First-principles data

We ran DFT-r2SCAN on AuAg2PdBa8 (P2/m, monoclinic) and found that its elastic stiffness C46 is -1.7 GPa.
We ran DFT-r2SCAN on Pd5AlSb (P4/mmm) and found that its elastic stiffness C11 is 211 GPa, its elastic stiffness C12 is 121 GPa, its elastic stiffness C13 is 137 GPa, its elastic stiffness C33 is 212 GPa, its elastic stiffness C44 is 85.6 GPa and its elastic stiffness C66 is 73.5 GPa.